We ran r²SCAN+rVV10 on the reaction [C7H7N]H* + HfCl4 → [C7H7N]HfCl3* + HCl at a full inhibitor layer of p-toluidine (bound by toluidine → C7H8N* + ½ H2; 2.0 per nm²) on bare (110) face of tungsten (surface cell area 1.48 nm²) and found that its TS bond length of the reacting H–Cl pair is 1.39 Å, its TS bond length of the reacting Hf–N pair is 2.03 Å, its TS bond length of the reacting N–H pair is 1.64 Å and its TS bond length of the reacting Hf–Cl pair is 3.33 Å.
When the gas-phase dissociative ionization e⁻ + B(CF3)3 → B(CF3)2 + CF3⁺ + 2 e⁻ is calculated with B2GP-PLYP-D3(BJ)//ωB97X-D3(BJ) (remark: not checked against measurements), the 0 K thermochemical threshold energy is 13.29 eV.
When the initial uptake of tricarbonyl(trimethylenemethane)ruthenium after the inhibitor acetic acid (100 Pa; a full layer wherever it stays) on bare TiN(100) against amorphous SiO2 terminated by 4.1 OH per nm² (under 10 Pa of precursor) is calculated with transition-state theory on r²SCAN+rVV10 (no better than guessing on published processes) (remark: this method missed its lab check on sticking probabilities; first steps on ideal surfaces, not a film's selectivity; one patch of a glass that a learned potential made; the reference surface relaxed to a lower form; the slab has a lower form; this approach missed its lab check on selectivity; uptake on SiO2 may be too high; uptake on TiN(100) may be too low), the lg of the uptake rate on TiN(100) relative to that on SiO2, at 150 °C is -19.2 and the lg of the uptake rate on TiN(100) relative to that on SiO2, at 250 °C is -15.7.
When a surface In atom (bonded to 5 O; 3.6 Å below the adsorbate-free surface's top heavy atom) beside reacted (3-dimethylaminopropyl)dimethylindium (split into C6H15InN (on O) and CH3 (on In)) on InGaZnO4 (amorphous, bare surface) (θ = 0.86 nm⁻²) is calculated with r²SCAN on r²SCAN+rVV10 geometries (remark: one small patch, and a learned potential made the glass; other products may be lower), the Q_Bader of In (ground state) is 1.92 e and the In Bader charge (core-hole state, incl. hole charge) is 2.33 e.
We ran CCSD(T)//ωB97X-D3(BJ) on the gas-phase conversion of Al(CH3)3 to Al(CH3)2Cl via protonolysis by HCl with release of CH4 and found that its ΔH_rxn at 298 K is -174.3 kJ/mol.
When a C atom (bonded to 3 H and C; C-C 1.49 Å) of intact adsorbed acetone on amorphous Al2O3 with a surface OH density of 7.2 nm⁻² (θ = 0.90 nm⁻²) is calculated with r²SCAN+rVV10 (remark: one small patch, and a learned potential made the glass; the surface is metastable, as it has a lower form), the d(C–H) is 1.09 Å and the z − z(top heavy atom of the adsorbate-free surface) is 2.2 Å.
When an ordered monolayer of the thiol C10H5F17S (R-SH → RS* + H*, R = 1H,1H,2H,2H-perfluorodecyl, H* on a surface anion) on (001) face of bare monoclinic HfO2 (areal density 1.9 nm⁻², 1-molecule supercell) is calculated with rev-vdW-DF2, the total number of gauche linkages in the tails is 0 per cell, the average number of molecule–surface bonds is 2 per molecule and the mean S_ads–Hf_surf bond length is 2.72 Å.
When the aqueous equilibrium [Sn(H2O)5]²⁺ + F⁻ ⇌ [SnF(H2O)3]⁺ + 2 H2O is calculated with r²SCAN-D4/SMD//B3LYP-D4 with no outer waters (remark: the same calculation in ωB97M-V/SMD missed its lab check; the method's mean absolute error on like measurements is 8.8 log units), the lg K for complex formation at 25 °C is 23.3.